Q: What does r2SCAN with HSE06 band edges give for Ce replacing Ta in B-Ta2O5 (in the growth limit that most favours this defect)?
A: The formation energy for E_F in the middle of the band gap is 1.54 eV.

Q: What does r2SCAN with HSE06 band edges give for Al replacing Zn in triclinic Ga2Zn3CdAg2S8 (P1) (1a site (0.99, 0.5, 0.76), most favorable growth conditions for the defect)?
A: The formation energy for E_F in the middle of the band gap is 0.10 eV.

Q: What does r2SCAN+rVV10 with HSE06 band edges give for a vacant Mo site in hexagonal Mo3WS8 (P-6m2) (2h site at (1/3, 2/3, 0.25), under growth conditions most favorable to the defect)?
A: The formation energy for E_F in the middle of the band gap is 4.02 eV.

Task: estimate the r2SCAN with HSE06 band edges result for Sn vacancy in TiSnO4 (Cmmm) (in the growth that favours it most) (remark: By its imaginary polar vibration the perfect crystal would distort at 0 K, and these numbers are for the undistorted form).
Answer: formation energy for E_F in the middle of the band gap 4.20 eV

Task: estimate the r2SCAN with HSE06 band edges result for Al replacing Zn in orthorhombic SnZn2SiN4 (Pmn21) (host decomposition products as atomic reservoirs).
Answer: formation energy for E_F in the middle of the band gap 0.12 eV

Task: estimate the r2SCAN+rVV10 with HSE06 band edges result for antisite Zn on the Cd sublattice in rhombohedral ZnCdTe2 (R3m) (in the growth limit that most favours this defect).
Answer: formation energy for E_F in the middle of the band gap -0.07 eV

Q: What does r2SCAN with HSE06 band edges give for a vacant O site in rhombohedral Ti3Y4GeO14 (R-3m) (Wyckoff site 18h, x = 0.13, y = 0.87, z = 0.44, growth conditions giving the lowest defect formation energy) (remark: further charges may be stable)?
A: The formation energy for E_F in the middle of the band gap is -0.40 eV.

Q: What does r2SCAN+rVV10 with HSE06 band edges give for a vacant Cl site in antifluorite PtK2Cl6 (Fm-3m) (host decomposition products as atomic reservoirs)?
A: The formation energy for E_F in the middle of the band gap is 0.82 eV.

Task: estimate the r2SCAN+rVV10 with HSE06 band edges result for a vacant Al site in tetragonal AlHg2CuSe4 (I-4) (in the growth limit that most favours this defect) (remark: further charges may be stable).
Answer: formation energy for E_F in the middle of the band gap 1.82 eV

Q: What does r2SCAN with HSE06 band edges give for interstitial O in Li5TaO5 (C2/m) (in the growth that favours it most)?
A: The formation energy for E_F in the middle of the band gap is 0.74 eV.

Task: estimate the r2SCAN with HSE06 band edges result for a vacant Sb site in monoclinic Ir3Ta2MgSb3 (Cc) (4a site (0.24, 0.08, 0.76), most favorable growth conditions for the defect) (remark: further charges may be stable).
Answer: formation energy for E_F in the middle of the band gap 4.06 eV

Task: estimate the r2SCAN with HSE06 band edges result for a native O interstitial in triclinic Hf3Y4O12 (P-1) (in the growth limit that most favours this defect).
Answer: formation energy for E_F in the middle of the band gap -0.42 eV

Task: estimate the r2SCAN with HSE06 band edges result for interstitial La in tetragonal LaVO4 (I41/amd) (in the growth that favours it most) (remark: further charges may be stable).
Answer: formation energy for E_F in the middle of the band gap 0.31 eV

Q: What does r2SCAN+rVV10 with HSE06 band edges give for O replacing As in rhombohedral Al3Ba3As5 (R-3c) (18e site, x = 0.63, y = 0, z = 0.25, in the growth limit that most favours the defect)?
A: The formation energy for E_F in the middle of the band gap is 1.12 eV.

Q: What does r2SCAN with HSE06 band edges give for a vacant O site in C-type Dy2O3 (in the growth limit that most favours this defect)?
A: The formation energy for E_F in the middle of the band gap is -1.10 eV.

Task: estimate the r2SCAN with HSE06 band edges result for Ti on Ta's site in Li4TaNb3O12 (R3) (in the growth that favours it most) (remark: further charges may be stable).
Answer: formation energy for E_F in the middle of the band gap 0.47 eV

Task: estimate the r2SCAN with HSE06 band edges result for Dy replacing Na in monoclinic PbNaB5O9 (P21/c) (in the growth limit that most favours this defect) (remark: further charges may be stable).
Answer: formation energy for E_F in the middle of the band gap 1.28 eV

Q: What does r2SCAN with HSE06 band edges give for Mg replacing Cu in cubic Cu3La3Sb4 (I-43d) (in the growth limit that most favours this defect)?
A: The formation energy for E_F in the middle of the band gap is 1.29 eV.

Q: What does r2SCAN+rVV10 with HSE06 band edges give for Zr replacing Y in orthorhombic Y2Se3 (Fddd) (at (0.12, 0.12, 0.04), Wyckoff 16g, synthesis conditions most conducive to this defect) (remark: further charges may be stable)?
A: The formation energy for E_F in the middle of the band gap is -0.30 eV.

Task: estimate the r2SCAN with HSE06 band edges result for Be on B's site in Na2Ca3B5O8(SO4)2(OH)2Cl (C2/c) (site 4e at 0 0.81 0.25, in the growth that favours it most) (remark: further charges may be stable).
Answer: formation energy for E_F in the middle of the band gap 0.04 eV

Q: What does r2SCAN with HSE06 band edges give for a vacant Ca site in triclinic Ti2HfCaO7 (P-1) (2i site at (0.0, 0.25, 0.01), under the growth conditions most favorable for the defect)?
A: The formation energy for E_F in the middle of the band gap is 1.43 eV.

Task: estimate the r2SCAN with HSE06 band edges result for Cd on As's site in NaCdAs (Pnma) (in the growth that favours it most).
Answer: formation energy for E_F in the middle of the band gap 0.84 eV

Q: What does r2SCAN+rVV10 with HSE06 band edges give for S replacing Se in monoclinic CsTeSe3 (P21/c) (4e site, x = 0.12, y = 0.6, z = 0.47, in the growth limit that most favours the defect) (remark: further charges may be stable)?
A: The formation energy for E_F in the middle of the band gap is 0.05 eV.

Q: What does r2SCAN with HSE06 band edges give for Se replacing P in trigonal AlGeP (P3m1) (1b position, (x, y, z) = (1/3, 2/3, 0.08), growth chemical potentials giving the defect its lowest E_form) (remark: further charges may be stable)?
A: The formation energy for E_F in the middle of the band gap is 0.57 eV.